r2SCAN run on LiCdPSe4 (I-4), (100) surface, 12.4 Å film finished: surface formation energy = 0.25 J/m²
r2SCAN run on KGeNO (Pca2_1), (1 0 0) facet, 11.5 Å slab finished: surface formation energy = 0.93 J/m²
PET-MAD-S 1.6 (machine-learned potential) run on HfTi2Sb (hafnium titanium antimonide) (Cmcm), (0 0 1) facet, 3.9 Å slab finished: surface formation energy = 1.77 J/m²
HSE06 run on K2PdS2 (Pbam), (100) surface, 10.2 Å film finished: surface formation energy = 0.56 J/m²
SevenNet-0+D3(BJ) (machine-learned potential) run on CaF2 (Fm-3m), (311) surface, 11.4 Å film finished: surface formation energy = 1.17 J/m²; vs lab value: CaF2 (Fm-3m): surface energy = 0.45 J/m² (298 K)
PET-MAD-S 1.6 (machine-learned potential) run on Cs2ZnSi (Cmcm), (010) surface, 11.6 Å film finished: surface formation energy = 0.38 J/m²
SG4 run on Ni2AuSn4 (R-3m), (10-11) surface, 7.2 Å film (remark: doubtful: it includes the strain energy of another functional's geometry) finished: surface formation energy = 0.93 J/m²
PBEsol run on ZnSe (zinc selenide) (R3m), (11-20) facet, 6.0 Å slab finished: surface formation energy = 0.42 J/m²; vs lab value: ZnSe (F-43m): surface energy = 0.6 J/m² ((110) face, fracture energy, fracture experiments)
BEEF-vdW run on Ir-Au compound IrAu8 (I4/mmm), (1 1 0) facet, 12.2 Å slab (remark: doubtful: it includes the strain energy of another functional's geometry) finished: surface formation energy = 0.87 J/m²
r2SCAN run on Au3GeSb (P-1), (1 0 0) facet, 8.5 Å slab (remark: doubtful) finished: surface formation energy = 0.52 J/m²
r2SCAN run on La-Cu-Sn compound La2CuSn6 (Amm2), (0 1 0) facet, 8.9 Å slab finished: surface formation energy = 0.77 J/m²
r2SCAN run on BaPdO3 (barium palladium oxide) (P6_3mc), (10-10) facet, 4.9 Å slab finished: surface formation energy = 0.57 J/m²
r2SCAN+SOC run on HfMoSb4 (hafnium molybdenum antimonide) (Cm), (0 1 0) facet, 5.4 Å slab (remark: doubtful: it includes the strain energy of another functional's geometry) finished: surface formation energy = 1.23 J/m²
r2SCAN run on Y2NiAs2 (yttrium nickel arsenide) (P6_3/mmc), (11-20) facet, 4.0 Å slab finished: surface formation energy = 1.29 J/m²
HSEsol+SOC run on RhPt2Ni2Al5 (P4/mmm), (110) surface, 8.3 Å film (remark: doubtful: it includes the strain energy of another functional's geometry) finished: surface formation energy = 1.66 J/m²
r2SCAN run on Ir-Co compound Ir8Co (I4/mmm), (1 1 0) facet, 11.4 Å slab finished: surface formation energy = 3.06 J/m²